DFT results

Q: What does QSGW with the vertex give for chalcopyrite-type GeP2Zn?
A: The bandgap E_g (QSGW + vertex) is 2.08 eV and the minimum vertical gap E_g,dir at the vertex-corrected QSGW level is 2.18 eV.
Measurements on it find a band gap of 2.1 eV (chalcopyrite) and a smallest direct gap of 2.34 eV (300 K, reflectance spectra).